* rhombohedral lanthanum aluminium oxide (R-3c, rhombohedral), vacancy–vacancy defect pair (V_O–V_O), charge +2, atom: Al with 4 O at 1.83 to 1.91 Å, 1.9 Å from the defect: r2SCAN ΔSCF (remark: such values missed their lab check, which had only other elements) Al 2p BE shift vs. pristine crystal -0.65 eV, initial-state contribution to the Al 2p core-level shift relative to the perfect crystal 0.03 eV, final-state contribution to the Al 2p core-level shift relative to the perfect crystal -0.68 eV